Calculated properties

Task: estimate the DFT-r2SCAN result for GeSi3 in P-4m2.
Answer: rms displacement of Si along one axis at 0 K 4.8 pm, rms displacement of Si along one axis at room temperature 7.8 pm, rms displacement of Ge along one axis at 0 K 4.0 pm and rms displacement of Ge along one axis at room temperature 7.7 pm

Q: What does DFT-r2SCAN give for CdGaSbTe in R3m?
A: The rms displacement of Ga along one axis at 0 K is 4.7 pm, the rms displacement of Ga along one axis at room temperature is 11.8 pm, the rms displacement of Cd along one axis at 0 K is 4.8 pm, the rms displacement of Cd along one axis at room temperature is 14.9 pm, the rms displacement of Sb along one axis at 0 K is 4.0 pm and the rms displacement of Sb along one axis at room temperature is 11.0 pm.

Task: estimate the DFT-r2SCAN result for CaAl₂As₂O₇ in #155.
Answer: rms displacement of O along one axis at 0 K 6.1 pm, rms displacement of O along one axis at room temperature 11.0 pm, rms displacement of Al along one axis at 0 K 4.6 pm, rms displacement of Al along one axis at room temperature 8.9 pm, rms displacement of Ca along one axis at 0 K 5.1 pm and rms displacement of Ca along one axis at room temperature 9.8 pm

Q: What does DFT-r2SCAN give for hexagonal diamond elemental silicon?
A: The rms displacement of Si along one axis at 0 K is 4.8 pm and the rms displacement of Si along one axis at room temperature is 7.6 pm.

Q: What does DFT-r2SCAN give for aluminium nitride?
A: The rms displacement of N along one axis at 0 K is 4.7 pm, the rms displacement of N along one axis at room temperature is 5.8 pm, the rms displacement of Al along one axis at 0 K is 4.1 pm and the rms displacement of Al along one axis at room temperature is 5.5 pm.

Task: estimate the DFT-r2SCAN result for CuAl5Se8 in C2.
Answer: rms displacement of Al along one axis at 0 K 5.2 pm, rms displacement of Al along one axis at room temperature 9.8 pm, rms displacement of Cu along one axis at 0 K 5.4 pm, rms displacement of Cu along one axis at room temperature 13.1 pm, rms displacement of Se along one axis at 0 K 4.4 pm and rms displacement of Se along one axis at room temperature 9.9 pm

Task: estimate the DFT-r2SCAN result for ordered Ba₀.₅Sr₀.₅TiO₃ in #107.
Answer: rms displacement of O along one axis at 0 K 5.9 pm, rms displacement of O along one axis at room temperature 8.4 pm, rms displacement of Ti along one axis at 0 K 3.9 pm, rms displacement of Ti along one axis at room temperature 6.7 pm, rms displacement of Sr along one axis at 0 K 4.3 pm and rms displacement of Sr along one axis at room temperature 9.1 pm

Task: estimate the DFT-r2SCAN result for RhPSe in P213.
Answer: rms displacement of P along one axis at 0 K 4.2 pm, rms displacement of P along one axis at room temperature 5.9 pm, rms displacement of Se along one axis at 0 K 3.4 pm, rms displacement of Se along one axis at room temperature 5.7 pm, rms displacement of Rh along one axis at 0 K 3.0 pm and rms displacement of Rh along one axis at room temperature 5.2 pm

Q: What does DFT-r2SCAN give for strontium orthogermanate in #14?
A: The rms displacement of O along one axis at 0 K is 6.3 pm, the rms displacement of O along one axis at room temperature is 10.4 pm, the rms displacement of Ge along one axis at 0 K is 3.6 pm, the rms displacement of Ge along one axis at room temperature is 7.2 pm, the rms displacement of Sr along one axis at 0 K is 4.1 pm and the rms displacement of Sr along one axis at room temperature is 8.9 pm.

Q: What does DFT-r2SCAN give for alpha-gallium sesquioxide?
A: The rms displacement of O along one axis at 0 K is 5.0 pm, the rms displacement of O along one axis at room temperature is 6.4 pm, the rms displacement of Ga along one axis at 0 K is 3.5 pm and the rms displacement of Ga along one axis at room temperature is 5.9 pm.

Task: estimate the DFT-r2SCAN result for chalcopyrite BeGeAs₂.
Answer: rms displacement of Be along one axis at 0 K 6.7 pm, rms displacement of Be along one axis at room temperature 9.2 pm, rms displacement of Ge along one axis at 0 K 3.9 pm, rms displacement of Ge along one axis at room temperature 7.8 pm, rms displacement of As along one axis at 0 K 3.9 pm and rms displacement of As along one axis at room temperature 7.7 pm

Q: What does DFT-r2SCAN give for NaBa3NbO6 in R-3c?
A: The rms displacement of O along one axis at 0 K is 6.2 pm, the rms displacement of O along one axis at room temperature is 9.6 pm, the rms displacement of Na along one axis at 0 K is 6.3 pm, the rms displacement of Na along one axis at room temperature is 10.7 pm, the rms displacement of Nb along one axis at 0 K is 3.3 pm and the rms displacement of Nb along one axis at room temperature is 6.6 pm.

Q: What does DFT-r2SCAN give for orthorhombic perovskite strontium hafnium oxide in #62?
A: The rms displacement of O along one axis at 0 K is 5.9 pm, the rms displacement of O along one axis at room temperature is 8.7 pm, the rms displacement of Sr along one axis at 0 K is 4.1 pm, the rms displacement of Sr along one axis at room temperature is 8.5 pm, the rms displacement of Hf along one axis at 0 K is 2.6 pm and the rms displacement of Hf along one axis at room temperature is 5.3 pm.

Q: What does DFT-r2SCAN give for Ag₂CdGeS₄ in #33?
A: The rms displacement of S along one axis at 0 K is 5.5 pm, the rms displacement of S along one axis at room temperature is 13.2 pm, the rms displacement of Ge along one axis at 0 K is 4.3 pm, the rms displacement of Ge along one axis at room temperature is 10.9 pm, the rms displacement of Ag along one axis at 0 K is 5.8 pm and the rms displacement of Ag along one axis at room temperature is 19.1 pm.

Q: What does DFT-r2SCAN give for Cu₂BeSiS₄ in #121?
A: The rms displacement of Cu along one axis at 0 K is 5.0 pm and the rms displacement of Cu along one axis at room temperature is 10.9 pm.

Task: estimate the DFT-r2SCAN result for wurtzite magnesium telluride.
Answer: rms displacement of Mg along one axis at 0 K 6.4 pm, rms displacement of Mg along one axis at room temperature 14.2 pm, rms displacement of Te along one axis at 0 K 4.4 pm and rms displacement of Te along one axis at room temperature 13.1 pm